Simulation summary

a 6-atom Mn cluster on monolayer 1T-HfS2, unreacted with the surface by HSE06+D3(BJ)//r²SCAN+rVV10 (remark: the same calculation in r2SCAN+rVV10 missed its lab check; the flat form isn't level) => energy of the heaped or upright form less the flat-lying form -0.36 eV
Mo(110) (clean), band of the Mo-O stretch of O bonded to C and three Mo (the higher in wavenumber of 2 such; one mode per cell) at the reacting site before the step OMe* + H* → MeOH (earlier: MeOH dissociates at a bond to H), computational cell 1.1 nm² in area by DFT (PBEsol) (remark: not checked against measurements) => infrared intensity (per cell, field normal to the surface) 0.0 km/mol
zinc blende AlP, C$_{P}$, in the q = -1 charge state by PBEsol (partly with r²SCAN force constants) + T-matrix (remark: not checked against measurements; the defect's scattering is probably a little low; a charged defect's resonance can depend on the cell's size) => lowest resonant phonon-scattering frequency (sharp or broad, from the scattering phase shifts) 6.1 THz
amorphous phase of In-Ga-Zn-O with 1:3:6 cation stoichiometry, O atom (bonded to 1 Ga and 3 Zn; 3.50 Å from the defect) at an O vacancy (charge +2; the missing O was bonded to 4 Zn; nearest metals Zn at 2.4 Å, Zn at 2.8 Å, Zn at 3.0 Å, Zn at 3.1 Å and Ga at 3.6 Å) by LAK on r²SCAN geometries (remark: such values missed their lab check; a learned potential made the glass; includes a lasting rearrangement of the glass) => quadrupole coupling C_Q of ¹⁷O -2.37 MHz
amorphous In2O3, O atom (bonded to 4 In; 3.00 Å from the defect) at an O vacancy holding two H (charge +2; as one H on metal and a hydroxyl; the missing O was bonded to 4 In; nearest metals In at 2.1 Å, In at 2.1 Å, In at 2.4 Å, In at 2.6 Å and In at 3.5 Å) by LAK on r²SCAN geometries (remark: such values missed their lab check; a learned potential made the glass) => quadrupole coupling C_Q of ¹⁷O 1.08 MHz
V_Si near the SiO$_{2}$/4H-SiC(1$\bar{1}$00) interface, 5.6 Å into the 4H-SiC from interface 2, at a site bonded to 4 C, Fermi level at the VBM of 4H-SiC, against Si by HISS (remark: one site in one model; not checked against measurements) => formation energy (charge -1) 9.97 eV, formation energy (charge -2) 12.90 eV, formation energy (charge -3) 16.19 eV, formation energy (charge -4) 20.03 eV
sinoite (N$_{2}$OSi$_{2}$), Sb$_{Si}$, μ$_{tot}$(q = +1) = 0 μB, μ$_{tot}$(q = 0) = 1 μB by HSE06 hybrid DFT (remark: such barriers missed their lab check, and real ones can be far lower) => classical capture barrier from the configuration-coordinate curves (hole capture at charge 0) 0.48 eV, Marcus capture barrier (hole capture at charge 0) 0.30 eV
α-cristobalite SiO2(101) with 2.4 OSiMe3 and 2.4 OH per nm², Ti atom (bonded to 4 F, and to O of the surface) of intact adsorbed TiF4, coverage 0.61 per nm² by r²SCAN ΔSCF on r²SCAN+rVV10 geometries (remark: not checked against measurements; one of several forms of this termination; less sure, as electrons probably drifted into a level that the hole pulls down; less sure for a transition metal in a compound) => core-level Ti 2p3/2 binding-energy shift (relative to Ti bonded to 4 F in gaseous TiF4) -2.73 eV, final-state (screening) part of the Ti 2p3/2 shift (relative to Ti bonded to 4 F in gaseous TiF4) -2.07 eV
V_O near the a-Al$_{2}$O$_{3}$/1L-WSe$_{2}$ interface, interface 2, 3.8 Å into a-Al$_{2}$O$_{3}$, site CN = 3 (Al), ε$_{F}$ at VBM of ML-WSe$_{2}$, μ set by the O$_{2}$ molecule by HISS (remark: one site in one model; not checked against measurements) => formation energy (charge +1) 4.71 eV
SiBCN glass (H atomic fraction 8%, model stoichiometry Si$_{28}$B$_{24}$N$_{54}$C$_{8}$H$_{10}$), reaction Si-C + CH3OH → Si-OCH3 + H-C of one molecule with one Si-C bond, lowest of all such bonds tested by r²SCAN on r²SCAN+rVV10 geometries (remark: the same calculation in r2SCAN+rVV10 missed its lab check on reaction energies; the glass is a bond-switching model; this glass's gap and easiest reactions may be those of defects; the attacked bond doesn't fully break) => reaction energy (from the free gas and the empty glass, negative if favourable) -2.64 eV
initial transition state for cleaving the Si-Si bond of Si(SiH$_{3}$)(OH)$_{2}$-SiH$_{3}$ (cluster model of Si) with aqueous F⁻, 2 further explicit waters, etchant at 1 mol/L, associative path; at this point: Si-F forms by B3LYP-D4/C-PCM => Si-Si distance (bond to the leaving group) 2.337 Å, magnitude of the imaginary frequency 48 cm-1, Si-F distance (forming bond) 2.349 Å, angle between the forming bond and the bond to the leaving group 73 degrees
rhombohedral perovskite AlLaO$_{3}$, V$_{La}$-Si$_{Al}$, most stable configuration of each charge state by HSE06 hybrid DFT (remark: rough, as the host's stress is far from linear; the supercell may bias an open shell's anisotropy; not checked against measurements) => change in formation energy at a hydrostatic volume change of -1.5% (charge -1, Fermi level at the valence band top) -122 meV, change in formation energy at a hydrostatic volume change of +1.5% (charge -1, Fermi level at the valence band top) 112 meV, change in formation energy at +2% biaxial strain in the (001) plane (charge -1, Fermi level at the valence band top) 160 meV, change in formation energy at -1% strain under uniaxial stress along [100] in the most favourable orientation (charge -1, Fermi level at the valence band top) -119 meV
an O vacancy with added F near the interface of Al2O3 on As-terminated In0.5Ga0.5As(001), 5.2 Å into the amorphous Al2O3 from interface 1, the upper As-terminated (001) face of In0.5Ga0.5As against Al2O3 by HISS (remark: one site in one model; a lower structure may be missing; not checked against measurements) => binding energy (positive if bound) relative to a free F atom (Fermi level at the VBM of In0.5Ga0.5As) 5.83 eV, binding energy (positive if bound) relative to a free F atom (Fermi level at mid-gap of In0.5Ga0.5As) 6.25 eV, binding energy (positive if bound) relative to a free F atom (Fermi level at the CBM of In0.5Ga0.5As) 6.67 eV
diffusion of Mn along the Σ9 (114)[1$\bar{1}$0] symmetric tilt grain boundary of fcc Cu by RPBE (remark: the same calculation in r2SCAN missed its lab check) => activation energy including any defect formation (along [1-10]) 1.38 eV, activation energy including any defect formation (along [22-1]) 1.57 eV
gas-phase protolysis Ti(N(CH3)2)4 + (CH3)2NNH2 → Ti(CH3N(CH3)NH)(N(CH3)2)3 + HN(CH3)2 by ωB97X-D3(BJ) => activation entropy at 298 K and 1 bar (from separated reactants, singlet path) -226.3 J/(mol K), zero-point contribution to the activation enthalpy (from separated reactants, singlet path) 0.8 kJ/mol
amorphous In-Ga-O with In:Ga = 1:2, O atom (bonded to 1 In and 2 Ga at 1.87 to 2.14 Å), pristine structure from quench run 8 by r2SCAN meta-GGA (remark: such values missed their lab check; a learned potential made the glass) => quadrupole coupling C_Q of ¹⁷O 2.87 MHz, field-gradient asymmetry η 0.75
amorphous In-Ga-Zn oxide (In:Ga:Zn = 2:3:1), In atom (bonded to 5 O; to 6 O without the defect; 2.42 Å from the defect) at an O vacancy (charge 0; the missing O was bonded to 2 In and 2 Ga; nearest metals In at 1.9 Å, Ga at 1.9 Å, Ga at 2.4 Å, In at 2.4 Å and In at 3.6 Å) by HSE06 on r²SCAN geometries (remark: such values missed their lab check, which had only other elements; a learned potential made the glass) => quadrupole coupling C_Q of ¹¹⁵In 162 MHz
the first intermediate in the aqueous cleavage of the Si-O bond of SiF3-OSiH3 (a cluster model of SiO2) by water, 2 further explicit waters, in pure water, associative path; at this point: adduct by ωB97M-V/SMD//B3LYP-D4 => Si-O Wiberg bond order (bond to the leaving group) 0.70, intrinsic atomic orbital charge on the central Si 2.03 e, intrinsic atomic orbital charge on the leaving O -1.03 e
InAs(110) surface, no adsorbates or surface termination groups, reaction SiH3(NiPr2) → SiH3* + NiPr2* (dissociative adsorption), slab model with a 1.57 nm² lateral cell by HSE06-D3(BJ)//r²SCAN+rVV10 (remark: not checked against measurements) => adsorption energy before reaction (negative if bound) -0.99 eV, reaction energy (from the separated reactants to the product) -0.32 eV, reaction energy (from the separated reactants to the product, at the best site found) -0.51 eV
amorphous Al2O3 with 7.2 OH per nm², surface O atom (bonded to H and 2 Al, and to Zr of the adsorbate; donating an H bond to O; 1.2 Å below the adsorbate-free surface's top heavy atom) beside intact adsorbed Zr(NMe2)4, coverage 0.45 per nm² by PBEsol ΔSCF on r²SCAN+rVV10 geometries (remark: its lab check passed, but had no case like this; one small patch, and a learned potential made the glass; the surface is metastable, as it has a lower form; at best metastable, as a reacted form is lower) => core-level O 1s binding energy (from the vacuum level of the adsorbate-free surface, calibrated to one measured line) 537.15 eV, core-level O 1s binding-energy shift (relative to the substrate's own line) 1.11 eV
free-standing HfO$_{2}$ slab (parent phase: polar orthorhombic Pca21, orientation: (111), cation layers: 5), polar c axis, 4 O adsorbed as peroxide per 45 Å² cell on each surface by PBEsol on r²SCAN+rVV10 geometries (remark: not checked against measurements; the relaxation didn't fully converge; unsure, as the film's gap is nearly or fully closed in r2SCAN+rVV10; without spin, though a triplet is lower in r2SCAN+rVV10) => vacuum level at the polarization's positive face minus that at its negative face 0.48 eV
the reaction Si3H8* → SiH3SiHSiH3* + H* on Si-terminated Mo3Si(110) precovered with 3.7 N(CH3)2 per nm², 1.35 nm² cell by r²SCAN+rVV10//rev-vdW-DF2 (remark: the same calculation in rev-vdW-DF2 missed its lab check on clean surfaces' barriers; the layer rearranges into a higher form than its reference, and a lower one may exist; the search may have missed a lower arrangement of the layer) => energy of the transition state relative to the gas-phase reactant -1.72 eV, energy of the transition state less that on the clean surface, both relative to the gas 0.16 eV
wurtzite BeO, Re$_{Be}$ by r2SCAN meta-GGA => distance from the Re atom to its nearest neighbour, O (charge +1) 1.92 Å, displacement of the Re atom from the lattice site (charge +1) 0.30 Å, distance from the Re atom to its nearest neighbour, O (charge 0) 1.97 Å, displacement of the Re atom from the lattice site (charge 0) 0.39 Å, distance from the Re atom to its nearest neighbour, O (charge -1) 2.05 Å, displacement of the Re atom from the lattice site (charge -1) 0.38 Å
the reaction 2 Ni(acac)2(g) + 7/2 [AlCl3]2(g) + 13/2 H2(g) → Ni2Al3(s) + 4 Al(acac)Cl2(g) + 13 HCl(g), acac: acetylacetonate by optB88-vdW//rev-vdW-DF2 (remark: this method missed its lab check, putting depositions too far uphill) => electronic reaction energy 5.41 eV, reaction free energy with each gas at 1 bar (200 °C) 1.74 eV, reaction free energy with each gas at 1 bar (300 °C) 0.99 eV, reaction free energy with each gas at 1 bar (400 °C) 0.25 eV
atomic H adsorbed on Si-terminated NbSi2(10-12) precovered with 6.5 Br per nm², 1.53 nm² cell by rev-vdW-DF2 (remark: this method missed its lab check on clean surfaces; the surface itself rearranges) => formation energy (against H2(g)) -0.19 eV, change in adsorption energy from the clean surface (positive if weaker) 0.26 eV
Ga7AlAs8 in F-43m, vanadium (V, which isn't a vacancy) on Al's site, an ordered alloy, with the pure elements as reservoirs by r²SCAN with HSE06 band edges (remark: not checked against measurements) => formation energy with Fermi level in mid gap 1.09 eV, most stable charge with Fermi level in mid gap 0.00 e
alpha-GeSe in Pnma, #62, Ca$_{Ge}$ by HSE06 hybrid DFT => distance from the Ca atom to its nearest neighbour, Se (charge 0) 2.88 Å, displacement of the Ca atom from the lattice site (charge 0) 0.49 Å
amorphous Ga-Zn-O with Ga:Zn = 1:1, O atom (bonded to 3 Ga; 2.60 Å from the defect) at an O vacancy (charge +2; the missing O was bonded to 2 Ga and 1 Zn; nearest metals Ga at 3.0 Å, Zn at 3.0 Å, Ga at 3.0 Å, Ga at 3.0 Å and Ga at 3.7 Å) by r2SCAN meta-GGA (remark: not checked against measurements; a learned potential made the glass; includes a lasting rearrangement of the glass; without the cell's charged background, about 0.2 eV higher per unit of positive charge; with the core hole its sign may differ) => initial-state O 1s binding-energy shift (relative to its element's mean in the defect-free film) 0.86 eV, initial-state O 1s binding-energy shift (relative to the same atom without the defect) 0.11 eV
2H-AlN, Ru$_{Al}$, charge 0, spin 1/2, about C1 symmetry, nucleus: Al with 4 N at 1.88 to 1.90 Å, 3.13 Å from the atom with the most spin by PBEsol on HSE06 geometries => quadrupole coupling eQVzz/h of ²⁷Al -1.76 MHz, net spin on the atom (in its Voronoi cell) 0.004 electrons
Sn-substituted perovskite SrHfO$_{3}$ (6 Sn on Hf sites per 8 formula units), single quasirandom supercell, lattice fixed at its zero-stress parameters, P$\bar{1}$ phase, a ≤ b ≤ c in pseudocubic notation, single-domain state at 0 K by DFT (PBEsol) (remark: not checked against measurements) => permittivity between fields of ±1 MV/cm (along a) 19.7, polarization induced by 1 MV/cm (along a) 1.66 μC/cm², energy density stored at 1 MV/cm (along a) 0.83 J/cm³
amorphous ZnSnO3, reaction Zn-O + NH3 → Zn-NH2 + H-O of one molecule with one Zn-O bond, at one 2.01 Å bond picked for a low transition state, with the attacked Zn bonded to 4 O, and the leaving O to 2 Sn and 1 Zn at angles of 98° and 132° to the bond by transition-state theory on r²SCAN+rVV10 (remark: not checked against measurements; a learned potential made the glass; other bonds change too; rough, as the saddle's unstable mode wasn't resolved; a higher saddle may lie on the way; no tunnelling or back reaction) => log10 of the prefactor in s⁻¹ (including the zero-point term, 25 °C) 13.9, log10 of the prefactor in s⁻¹ (including the zero-point term, 400 °C) 13.1, log10 of the prefactor in s⁻¹ (including the zero-point term, 900 °C) 12.9
W replacing Zn, plus added H, near the interface of an amorphous HfO$_{2}$ layer on amorphous InGaZn$_{4}$O$_{7}$, 0.3 Å into the a-HfO$_{2}$ from interface 1 by HISS (remark: one site in one model; includes a wider rearrangement of the stack; not checked against measurements) => binding energy (positive if bound) relative to a free H atom (charge +3 before and after) 1.05 eV, binding energy (positive if bound) relative to a free H atom (charge +2 before and after) 1.44 eV